Computed values

formula & space group & method & result \\
\hline
HoCuSnCl6 & R3 & r²SCANh & calculated density 3.70 g/cc \\
BiSbTe & P3m1, trigonal & r²SCAN+rVV10 & calculated density 7.59 g/cc; energy above the convex hull of competing phases 8 meV atom⁻¹; atomisation energy per atom 2.76 eV per atom; Fermi-level density of states 0.04 per eV per atom \\
α-Ta2C & P-3m1 & r²SCAN+rVV10 & current spin polarisation (positive for majority spin) 0.0 %; v_F (rms) 6.33 10⁵ m/s; lowest Drude plasma frequency in any crystal direction 3.79 eV; product of bulk resistivity and electron mean free path 21.9 10⁻¹⁶ Ω m²; resistivity–mean free path product along the most favorable axis 19.3 10⁻¹⁶ Ω m²; ρ × λ (worst-case axis) 23.4 10⁻¹⁶ Ω m² \\
AgMgScCl6 & P312 & r²SCAN+rVV10 & net magnetic moment μ 0.0 μB/atom \\